Calculations on PbCd3Te4 (space group R3m) with DFT (LDA) yield a calculated band-gap energy of 0.86 eV.